Q: What does r2SCAN + Boltzmann transport give for LuCu2 in Imma (remark: this method missed its lab check)?
A: The phonon-limited resistivity at 295 K (along a) is 12.9 μΩ cm, the phonon-limited resistivity at 295 K (along b) is 21.1 μΩ cm, the phonon-limited resistivity at 295 K (along c) is 26.2 μΩ cm and the phonon-limited resistivity at 295 K (averaged over directions) is 18.4 μΩ cm.

Q: What does r2SCAN+SOC + Boltzmann transport give for YCoSi2 in Cmcm (remark: the same calculation in r2SCAN missed its lab check)?
A: The phonon-limited resistivity at 295 K (along a) is 20.8 μΩ cm, the phonon-limited resistivity at 295 K (along b) is 73.7 μΩ cm, the phonon-limited resistivity at 295 K (along c) is 15.8 μΩ cm and the phonon-limited resistivity at 295 K (averaged over directions) is 24.0 μΩ cm.